Computed values

Compound, System, Functional, Remark, Result
fluorine-terminated silicon (110) with one Si-F bond per top-layer atom, "etch step (*Si)SiF3 + HF(g) → *SiH + SiF4(g) (HF breaking the last Si-Si back bond; once the site has reacted with 2 F2), cell area 1.25 nm²", RPBE//r2SCAN+rVV10, not checked against measurements, adsorption energy ΔE_ads of the unreacted species (more negative = more strongly bound) 0.05 eV
Cl/Si(001)-(2×1), "reaction SiH2(g) + Cl* → SiH2Cl* (insertion in a surface bond) at a surface Ge atom next to Si, 2.36 nm² supercell", rev-vdW-DF2//r2SCAN+rVV10, not checked against measurements; a structure isn't fully relaxed, E_ads of the unreacted molecule (negative = bound) -1.83 eV; reaction energy from separated reactants to product -2.99 eV
α-cristobalite SiO2(101) with 4.9 single silanols per nm², "reaction O-H* + SiMe3Cl → O-SiMe2Cl* + CH4 (first ligand exchange), 1.63 nm² cell", r2SCAN+rVV10, not checked against measurements, "E_ads of the unreacted molecule (negative = bound) -0.54 eV; energy change from the separated reactants to the separated products, at the energetically preferred site found -1.64 eV"